Calculated properties

r2SCAN gives MgCd3S4 (space group Pm-3m) a calculated band gap E_g of 0.70 eV.